Computed values

When CrPt6Ga (P4/mmm) is calculated with MACE-MPA-0 (machine-learned potential), the bulk modulus K is 224 GPa.